First-principles data

r²SCAN run on (100)-oriented Tl2PbZrS4 surface (C2/c) (remark: may be polar) finished: surface energy = 0.66 J m-2
a photodiode's simulation (drift-diffusion, with HSE06's gap and AMSET on r²SCAN's bands) run on Rb2Cd2Si2O7 (P-31m) finished: bandwidth (BW) as a photodiode = 4.04 GHz, bandwidth-efficiency product (BEP) = 4.04 GHz, saturation photocurrent density = 270.9 A/cm², quantum efficiency at a wavelength of 193 nm = 100 %
r²SCAN+rVV10 run on Ca4Bi2O9 (P-3c1) finished: modulus of rigidity (G) = 51 GPa, tensile modulus = 132 GPa
r²SCAN+U run on (210)-oriented BeGeN2 surface (Pna2_1) finished: surface energy = 2.29 J m-2
r²SCAN run on (001)-oriented Zn3(AsO4)2 surface (P2_1/c) finished: surface energy = 0.63 J m-2
r²SCAN+rVV10 run on (10-12)-oriented Na2CdS2 surface (P3m1) finished: surface energy = 0.46 J m-2
Boltzmann equation in r²SCAN+rVV10 run on Cd2Sn2Bi3P (C2) finished: fractional contribution of intermode tunnelling to κ_ph at T = 300 K from the phonon Boltzmann equation in r2SCAN = 6.58 %, r2SCAN Boltzmann-equation mean phonon linewidth relative to frequency at 300 K = 3.17 %
HSE run on Mg3In2S6 (C2/m), temperature: 300 finished: largest eigenvalue of the κ_l tensor at 300 K (HSE06 + BTE) = 1.92 W m⁻¹ K⁻¹, HSE06-BTE average κ_lat at 300 K with no isotope scattering = 1.60 W m⁻¹ K⁻¹, 4ph share of the total scattering rate of heat-carrying phonons at 300 K (HSE06 phonon BTE) = 7.7 %, Λ_50 at 300 K (phonon BTE, HSE06) = 16.3 nm, HSE06 lattice thermal conductivity in the a direction at 300 K from the phonon BTE = 1.53 W m⁻¹ K⁻¹, κ_L along b at 300 K (BTE, HSE06) = 1.35 W m⁻¹ K⁻¹